Computed values

When FeNi6Ge (P4/mmm) (-0.8% strain applied along the [001] axis) is calculated with PBEsol+DMFT, the largest lasting moment of a d shell in the paramagnet is 2.567 μB and the largest instantaneous moment of a d shell is 2.782 μB.
When Zr2Mn3In (R-3m) (5 GPa) is calculated with optB88-vdW, the density of states within about 0.2 eV of the Fermi level is 1.099 states/eV per atom.
When PbCrS2 (P4/nmm) is calculated with mBEEF (remark: doubtful: it includes the strain energy of another functional's geometry), the formation energy is -0.54 eV/atom.
When AgAu2Pb (Cmc2_1) (with the lattice vectors of AgAu2Sn) is calculated with PBEsol, the calculated band gap is 0.00 eV.
When Y2AuCd (Fm-3m) is calculated with PBEsol (remark: without LO-TO splitting), the highest zone-center phonon is 148 cm-1.
When Hf2CoSi2 (C2/m) (+3% isotropic strain within the (001) plane) is calculated with r2SCAN (remark: doubtful), the energy relative to the unstrained cell is 29.99 meV/atom.
We ran PBEsol on Hf5As4 (I4/m) and found that its formation energy is -0.80 eV/atom.
When Hf6NO (P3) is calculated with HSE06 (remark: doubtful: it includes the strain energy of another functional's geometry), the formation energy is -1.20 eV/atom.
When Ti7Ni6 (R-3m) is calculated with MEAM (force field), the elastic constant C44 is 38.00 GPa, the Poisson's ratio (Hill average) is 0.328, the longitudinal speed of sound in a polycrystal is 5.834 km/s, the transverse speed of sound in a polycrystal is 2.951 km/s and the elastic Debye temperature is 411.6 K.
When In3AsSb2 (P-3m1) (P3m1 atomic arrangement with 17% mixed pairs) is calculated with LDA (remark: doubtful: it includes the strain energy of another functional's geometry), the energy relative to the P-3m1 order with 33% unlike pairs is 0.708 meV/atom.
We ran PBEsol on Y3ScGa2Se6 (Cm) and found that its density of states within about 0.4 eV of the Fermi level is 0.476 states/eV per atom.
We ran PBEsol on CaTiCl6 (R-3) and found that its hole mass (harmonic mean over directions) is 1.108 m_e, its shear modulus (Hill average) is 12.40 GPa, its Young's modulus (Hill average) is 30.70 GPa, its elastic constant C11 is 34.07 GPa and its elastic constant C12 is 6.00 GPa.
We ran TPSS on SrMg5P4 (P-3m1) and found that its hole mass (harmonic mean over directions) is 0.336 m_e.
When Ti2VSSe5 (P3m1) (under +1.5% shear between [11-20] and [1-100]) is calculated with OFR2, the magnetic moment is 0.12 μB/atom.
We ran r2SCAN on Ba4AgAuO6 (Cmcm) (5 GPa) and found that its hole mass (harmonic mean over directions) is 0.764 m_e.
We ran PBEsol+DMFT on FeAu5 (C2/m) and found that its calculated band gap is 0.00 eV.